Calculated properties

crystal  symmetry  functional  result
EuPt4Hg  #216  DFT (r2SCAN)  field gradient Vzz (Pt) -21.4 ×10²¹ V/m²; field gradient's asymmetry (Pt) 0.01
Fr2OsO2F4  #12  DFT (r2SCAN)  field gradient Vzz (Fr) 5.13 ×10²¹ V/m²; field gradient Vzz (Os) -47.8 ×10²¹ V/m²; field gradient's asymmetry (Os) 0.02; quadrupole coupling size (Os) 995 MHz; highest NQR line (Os) 497 MHz